DFT results

trigonal MgP2O6 (P-31m) by PBEsol (remark: without LO-TO splitting) => top optical phonon 893 cm-1
monoclinic C8H10Se4 (P2_1) by HSE06+D3 => mean distance from the Se site to its first shell of neighbours 1.912 Å
orthorhombic Cr3Ni5 (Cmmm) by PET-OMat-S (machine-learned potential) (remark: without LO-TO splitting) => top optical phonon 282 cm-1
Cd3Mg2Se3TeS (Cm) by PET-OMat-S (machine-learned potential) => lowest optical phonon at the zone centre (negative if imaginary) 33.56 cm⁻¹
orthorhombic Cs3PO2S2 (Imm2) by r2SCAN => energy of formation -1.77 eV/atom
Ho2CN2O2 (P-3m1), at 10 GPa by r2SCAN => volume 12.9 Å³/atom
HfCrAl6 (P4/mmm), spins parallel by r2SCAN => density of states within about 0.4 eV of the Fermi level 0.322 states/eV per atom, spin polarisation near the Fermi level -22.27 %, largest spin moment on one atom 2.758 μB
LiNbO3-type ZnGeO3 by optB86b-vdW => hole mass (harmonic mean over directions) 2.452 m_e
rhombohedral RuYF6 (R-3m), at the lattice parameters of RuAuF6 by WC => density of states within about 0.2 eV of the Fermi level 0.834 states/eV per atom, spin polarisation near the Fermi level -99.98 %, largest spin moment on one atom 0.830 μB
trigonal Ge2CdBr6 (P-31m) by r²SCAN+rVV10 => mean electron mass 0.44 m_e
rhombohedral SnZnGe2O6 (R3) by rev-vdW-DF2 => energy of formation -1.65 eV/atom
La2Ni4GaAl3 (P-4m2) by r2SCAN => volume 17.5 Å³/atom
trigonal Ag3AlGa2S6 (P31m), ordered P31m structure with 67% unlike-atom pairs by r2SCAN => median energy of the optical transitions 5.294 eV
cubic Fe4PtPd (F-43m) by PBEsol (remark: without LO-TO splitting) => top optical phonon 346 cm-1
tetragonal Pt5Cu3 (P4/mmm) by PBEsol => energy of formation -0.09 eV/atom
monoclinic Ni3Ag2PtCu9 (Cm) by PBEsol => mean distance from the Pt site to its 12 nearest neighbours 2.634 Å